Computed values

DFT-r2SCAN run on Rb2NaMnF6 in I4/mmm finished: heat of formation = -3.05 eV atom⁻¹
MACE-MPA-0 (machine-learned potential) run on K2YO6I in Fm-3m, (110) surface, 8.7 Å film finished: surface energy = 1.13 J/m²
DFT-PBEsol run on NaLi2Nb3Rh3In3 in Imm2 (remark: doubtful) finished: conduction-band effective mass = 0.25 m_0
DFT-r2SCAN run on Ag2PdSc3 in P4/mmm finished: DOS near EF (about ±0.4 eV) = 0.782 states/eV per atom
DFT-r2SCAN run on CuZn8 in I4/mmm, Ga substituting for Zn (next to 2 Cu and 10 Zn), 1 in 24 finished: ΔE_sub = 0.22 eV
SG4 run on Ca2MgPd3Sb4 in P-4m2, Cd substituting for Ca, 1 in 8 (remark: doubtful: it includes the strain energy of another functional's geometry) finished: ΔE_sub = 2.82 eV
DFT-r2SCAN run on TaZrSi(001) slab in I4/mmm, 7.3 Å film finished: mean NN distance = 2.739 Å, slab thickness d between the centres of the outermost atoms = 4.826 Å, minimum interatomic distance = 2.718 Å
DFT-r2SCAN run on K2ZnGe2O6 in C2221, Hg substituting for Zn, 1 in 4 finished: lattice parameter a = 6.424 Å, lattice parameter b = 9.927 Å, unit-cell edge length c = 10.87 Å, average distance from the dopant site to its 4 nearest neighbors = 2.224 Å, volume change per atom = 2.404 %
OFR2 run on Zr5Te6 in P-3m1, P-for-Te substitution (PTe) (site 3 of 3), 1 in 18 (remark: doubtful: it includes the strain energy of another functional's geometry) finished: ΔE_sub = -0.05 eV
DFT-r2SCAN run on CoTiSi in P-62m, Au-for-Si substitution (AuSi) (next to 6 Co and 3 Ti), 11.1% Au finished: lattice parameter a = 5.963 Å, unit-cell edge length c = 3.798 Å, average distance from the dopant site to its 9 nearest neighbors = 2.549 Å, volume change per atom = 2.265 %
PET-OMat-S (machine-learned potential) run on Pd3Co2Si10 in Immm finished: heat of formation = -0.31 eV atom⁻¹
DFT-HSE06 run on CrCu2S4 in P-42m, nanosheet, 2 layers (remark: doubtful: the run may have ended in a false, metastable or unconverged electronic or spin state) finished: electron affinity (EA) = 4.84 eV
PET-OMat-S (machine-learned potential) run on Sc3YSi6Ge6 in Cm finished: heat of formation = -0.35 eV atom⁻¹
DFT-HSE06 run on Co6LiGe6 in P-31m, Al-for-Ge substitution (AlGe) (site 3 of 3), 1 in 18 finished: ΔE_sub = 0.01 eV
r²SCAN+D3(BJ)-ATM run on Rh5Ge3 in Pbam, (100) surface, 10.8 Å film finished: work function φ = 4.51 eV
r²SCAN+SOC run on In2AgCa3(110) slab in P4/mmm, 5.2 Å film (remark: doubtful) finished: work function φ = 2.95 eV
rev-vdW-DF2 run on WC-type MoC finished: DOS near EF (about ±0.4 eV) = 0.235 states/eV per atom
DFT-PBEsol run on Sc5Sb4Se in Immm finished: ΘD (elastic) = 317.3 K
DFT-HSE06 run on CoNbSi in P4/nmm, Ga-for-Si substitution (GaSi), 1 in 8 finished: DOS near EF (about ±0.4 eV) = 0.296 states/eV per atom
MS0 run on Ba2AgSbO6 in I4/m, (100) surface, 8.4 Å film finished: VBM depth below vacuum = 5.68 eV
DFT-r2SCAN run on Ni2CoSi6(100) slab in C2/m, 3.8 Å film finished: DOS near EF (about ±0.2 eV) = 0.378 states/eV per atom
DFT-PBEsol run on InNb4C2Se(11-20) slab in P-6m2, 4.8 Å film finished: work function φ = 3.97 eV
DFT-HSE06 run on Mg5P8 in C2/m, neutral P vacancy (VP) (site 3 of 3), 26-atom cell finished: computed largest Eg near the Fermi energy = 1.285 eV, computed energy of the lowest unoccupied state relative to the highest occupied state = 0.000 eV
DFT-HSE06 run on SnGe12Si3 in Pm, In substituting for Ge (site 12 of 12), 1 in 24 finished: computed energy of the lowest unoccupied state relative to the highest occupied state = 0.000 eV
sX-LDA run on cinnabar-type HgSe in P3221, Mg substituting for Hg, 1 in 12 finished: computed largest Eg near the Fermi energy = 1.094 eV, computed energy of the lowest unoccupied state relative to the highest occupied state = 1.094 eV; vs expt.: undoped HgSe (F-43m): band gap = 0.0 eV (zero-gap material)
PBE0 run on ZnCd3Te4 in Pm, Hg-for-Cd substitution (HgCd) (site 1 of 3), 1 in 12 finished: computed largest Eg near the Fermi energy = 2.101 eV, computed energy of the lowest unoccupied state relative to the highest occupied state = 2.101 eV
MACE-MPA-0 (machine-learned potential) run on Ga5In3Se6S2 in Pm, neutral Se vacancy (VSe) (site 5 of 6), 32-atom cell, from the pure elements (remark: doubtful: it includes the strain energy of another functional's geometry) finished: defect formation energy = 1.76 eV
AM05 run on AgBa2, (100) thin film, about 12 Å thick, with Zn for the outermost Ag finished: work function φ = 1.10 eV
optPBE-vdW run on ZnPt2Rh(100) slab in I4/mmm, 5.8 Å film finished: work function φ = 5.36 eV
MACE-MPA-0 (machine-learned potential) run on Mn4TiSc in F-43m, neutral Sc vacancy (VSc), 24-atom cell, from the pure elements finished: defect formation energy = 3.60 eV
DFT-r2SCAN run on Ga5PSb4 in I-4, neutral Ga on the P site (GaP), 40-atom cell finished: average outward relaxation of the first-neighbor shell around the defect = 0.039 Å, largest displacement magnitude among host-lattice atoms = 0.067 Å
HSEsol run on CrCsTe2(11-20) slab in R-3m, 8.3 Å film finished: electron affinity (EA) = 3.34 eV